Calculated properties

| formula | symmetry | case | theory | remark | electron effective mass m* [m_0] | experiment |
|---|---|---|---|---|---|---|
| Zn2InSc3O8 | R-3m | - | DFT (PBE) | - | 0.35 | - |
| YAlN2 | R-3m | - | DFT-LDA | - | 0.30 | - |
| ordered Sn0.75Ge0.25O | Cm | under an applied pressure of 4 GPa | DFT-LDA | - | 0.26 | - |
| CaPb2Zr3O9 | P4mm | on the lattice of CaPb2Ti3O9 | DFT (PBEsol) | - | 0.44 | - |
| K2NaAlF6 | Fm-3m | +2% biaxial strain in the (111) plane | DFT (r2SCAN) | - | 0.54 | - |
| RbCsCuBr4 | I-4m2 | - | DFT (PBEsol) | doubtful: the gap is so narrow that the bands may be inverted | 0.94 | - |
| ordered GaTe0.25Se0.75 | P3m1 | - | r2SCAN+rVV10 | - | 0.12 | - |
| WMoS3Se | P3m1 | (0001) plane strained biaxially by +2% | optB88-vdW | - | 0.43 | - |
| silicon(IV) oxide | C2/c | under uniaxial strain of -3% in the [010] direction | GLLB-SC | - | 0.57 | SiO2 (amorphous): electron mass 0.5 m_e (film, tunnelling effective mass, thermally grown thin oxide, Fowler-Nordheim tunnelling) |
| SrAl2TiO6 | R32 | - | DFT (PBEsol) | doubtful | 1.50 | - |
| Sc3YB2N6 | Cm | ε_biax = -3% in the (100) plane, all other strains zero | r2SCAN+rVV10 | - | 1.01 | - |
| PbCdSSe | R3m | under an applied pressure of 4 GPa | vdW-DF-C09 | - | 0.21 | - |
| Zr3Cl4F2 | - | nanosheet, +0.75% in-plane uniaxial strain perpendicular to the shortest lattice vector | PW91 | doubtful | 1.17 | - |
| Zn4SSe2Te | P3m1 | - | PBE+D3(BJ) | - | 0.11 | - |
| Mg2ZnO3 | C2/m | (001) plane strained biaxially by +0.75% | DFT (PBE) | - | 0.29 | - |
| dilead trioxide | P2_1/c | - | DFT (PBEsol) | doubtful | 1.74 | - |
| CsBaI3 | Pm-3m | - | DFT (PBE) | - | 0.39 | - |
| Pb3HfZr2O9 | Cmmm | - | DFT (PBEsol) | doubtful | 0.29 | - |
| Na2MgSe2 | Ibam | uniaxial [001] strain of +2.4%, laterally clamped | LAK | - | 0.26 | - |
| Cd3ZnTe2Se2 | Amm2 | under uniaxial strain of -1.2% in the [001] direction | vdW-DF-cx | - | 0.06 | - |
| SnTeO4 | Cmmm | - | TPSS | - | 0.43 | - |
| ScInAlGaO6 | R3 | (0001) plane strained biaxially by -1.5% | vdW-DF | - | 0.37 | - |
| ordered NiCl1.5Br0.5 | C2/m | (001) plane strained biaxially by +1% | rev-vdW-DF2 | doubtful | 1.18 | - |
| NaO3Cl | P21/m | - | DFT (PBEsol) | - | 2.41 | - |
| wurtzite boron nitride | - | (11-20) plane strained biaxially by -1.6% | DFT (PBE) | - | 0.41 | - |
| ordered In0.5Al0.5N | Cm | under uniaxial strain of +1.2% in the [010] direction | DFT (r2SCAN) | - | 0.19 | - |
| Pb2SbNbO6 | Pmm2 | - | vdW-DF-cx | - | 0.47 | - |
| Hg3Al2S6 | R3 | - | DFT (PBE) | - | 0.20 | - |
| ordered In0.5Sc0.5N | I-42d | - | DFT (PBE) | - | 0.46 | - |
| InGa2Al2As5 | Cm | +1% biaxial strain in the (001) plane | r2SCAN+D3(BJ) | - | 0.08 | - |
| HfGeTa2O8 | Pmm2 | - | rVV10 | - | 0.82 | - |
| K3GaSe3 | P2_1/c | - | DFT (PBE) | - | 0.29 | - |